tetragonal Pb7Hg2Mg10Sr2 [I4mm] / DFT (r2SCAN) / ρ_calc: 6.37 g/cm^3 / energy above the lowest-energy combination of other phases: 58 meV per atom / cohesive energy of the solid: 2.21 eV/atom / density of states at the Fermi energy: 0.12 per eV per atom